First-principles data

crystal, system, theory, remark, A_iso(¹³C) [MHz], axial component b of the carbon-13 hyperfine tensor (A∥ = a + 2b) [MHz]
4H-carborundum, "C-Sc pair (C_i–Sc_Si), 4H polytype, charge 0, spin 1/2, on the quasi-cubic site of Si, about Cs symmetry, nucleus: C with 1 C at 1.29 Å, 2 Si at 1.86 Å and 1 Sc at 2.34 Å, with the most spin", r²SCAN on HSE06 geometries, in a test radical the isotropic part was over 25% off the all-electron value, 59.6, 31.0